Calculated properties

## Si vacancy with added 2 H near the interface of SiO2 on the polar faces of 4H-SiC, 0.7 Å into the 4H-SiC from interface 1, the Si face, (0001), of 4H-SiC against SiO2
HSE06 results
remark: one site in one model; a metastable level; the passivant doesn't stay bonded at the defect; the defect moves or rebonds away from this site; includes a wider rearrangement of the stack; its depth differs with its charge; this method missed its lab check
trap energy ET − EV for the +4/+3 transition, with EV of 4H-SiC: 0.61 eV
trap energy ET − EV for the +3/+2 transition, with EV of 4H-SiC: 1.05 eV